Computed values

BiScTe3 (P2/m), temperature: 600, bands: hse06, carriers: electrons, doping: 19
functional: AMSET without the carriers' screening of phonons (r2SCAN's bands fitted to HSE06's, with spin-orbit coupling)
Seebeck coefficient calculated with AMSET at 600 K and an electron concentration of 10¹⁹ cm⁻³: -309 uV/K
AMSET-calculated power factor (PF) at 600 K, maximised over electron concentration: 10.2 μW/(cm K²)
peak n-type thermoelectric power factor S²σ at 600 K along the most favorable axis, from AMSET: 19.7 μW/(cm K²)
thermoelectric power factor (PF) anisotropy ratio, best/worst axis, with electron doping optimised for the best axis (AMSET, T = 600 K): 35.3
peak n-type ZT at 600 K with an assumed lattice thermal conductivity: 0.40

GaFe3Zn2O8 (R-3m)
functional: HSE06, on the structure from r2SCAN+U
ε∞: 4.46

Ti4CO(310) slab (I41md)
functional: r²SCAN
E_surf: 2.4 J/m^2

ScSn2 (I41/amd)
functional: Meep, on r2SCAN
wire-grid extinction ratio (ER) at λ = 365 nm: 31.4 dB
WGP transmittance at 365 nm: 68 %

CuBiTe2 (P3m1)
functional: r2SCAN+rVV10
mass density: 7.53 g/cc
signed distance to the hull of all other phases (positive above): 42 meV atom⁻¹
E_coh: 3.07 eV/atom

PdSc2 (Fd-3m)
functional: r2SCAN+rVV10
bulk modulus B: 98 GPa

ZrHf4N5 (I4/m)
functional: r²SCAN
G: 161 GPa
Young's modulus of elasticity: 405 GPa

12R-Mn3CeBa4O12
functional: r2SCAN+U
net spin moment: 0.0 μ_B/atom